Computed values

## BiThNSe2 in P4/nmm, temperature: 300
Boltzmann equation in PET-MAD, on a structure that the potential relaxed and DFT didn't results
MLIP-BTE fraction of phonon thermal conductivity arising from intermode tunneling at 300 K: 5.65 %
relative weight of the four-phonon channel in the scattering of phonons that carry heat, from MLIP-based Boltzmann transport at 300 K: 8.5 %
MLIP-BTE mean free path Λ_50 at 50% thermal conductivity accumulation at 300 K: 7.0 nm
300 K lattice thermal conductivity (LTC) along a from the Peierls–Boltzmann equation using a machine-learned potential: 4.92 W/m-K
MLIP-based phonon thermal conductivity in the b direction at 300 K from Boltzmann transport theory: 4.92 W/m-K
phonon thermal conductivity along the c axis at 300 K from the BTE with an ML potential: 0.57 W/m-K